gas-phase abstraction Ru(MeCp)2 + O → Ru(cyclo[C(CH2)CHCHCHCH])(MeCp) + OH | ωB97X-D3(BJ) | activation entropy ΔS‡ at 298 K and 1 bar (triplet pathway, relative to isolated reactants): -112.0 J/(mol K) | ΔZPE‡ relative to separated reactants (triplet path): -14.7 kJ/mol
homogeneous gas reaction in which MoI<sub>4</sub> and SiCl<sub>4</sub> swap ligands to yield MoClI<sub>3</sub> and SiCl<sub>3</sub>I | ωB97X-D3(BJ) | activation entropy ΔS‡ at 298 K and 1 bar (triplet pathway, relative to isolated reactants): -171.2 J/(mol K) | ΔZPE‡ relative to separated reactants (triplet path): 1.6 kJ/mol